Simulation summary

r2SCAN+rVV10 gives In$_{3}$PS$_{3}$ in No. 156 an E$_{form}$ of -0.6 eV per atom.

r²SCAN gives AlGa$_{3}$Ni$_{9}$Mn$_{3}$ in No. 123 an E$_{form}$ of -0.4 eV per atom.

r²SCAN gives Sn$_{7}$Ti$_{3}$O$_{20}$ in No. 65 an E$_{form}$ of -2.3 eV per atom.

r²SCAN gives SrAlH5 in Pnma an E$_{form}$ of -0.4 eV per atom.